[r2SCAN meta-GGA] Sr3CaCl4Br4 in Cm, No. 8: Sr–neighbour distance averaged over the 7 closest atoms = 3.051 Å, Ca–neighbour distance averaged over the 7 closest atoms = 2.953 Å
[r2SCAN meta-GGA] SrCa3Cl4Br4 in Cm, No. 8: Sr–neighbour distance averaged over the 7 closest atoms = 3.027 Å, Ca–neighbour distance averaged over the 7 closest atoms = 2.933 Å
[r2SCAN+D3(BJ)] SrCaBi4O8 in Cm, No. 8: Sr–neighbour distance averaged over the 7 closest atoms = 2.589 Å, Ca–neighbour distance averaged over the 7 closest atoms = 2.526 Å
[r2SCAN+D3(BJ)] SrBi2O4 in C2/m, No. 12: Sr–neighbour distance averaged over the 7 closest atoms = 2.609 Å